First-principles data

ωB97M-V/SMD//B3LYP-D4 with no outer waters run on aqueous [AgI2]⁻, linear, singlet finished: intrinsic atomic orbital partial charge on silver = 0.48 e, mean IAO partial charge on the I ligands = -0.74 e